Calculated properties

- wurtzite gallium mononitride in P63mc, Li–Li complex (Li_{i}–Li_{Ga}), charge 0, spin 1/2, about Cs symmetry, nucleus: Ga with 4 N at 1.94 to 1.95 Å, 4.36 Å from the atom with the most spin, mean of 2 alike: r2SCAN on HSE06 geometries nuclear quadrupole coupling constant (NQCC) of gallium-69 3.17 MHz, Voronoi spin population of the atom 0.001 electrons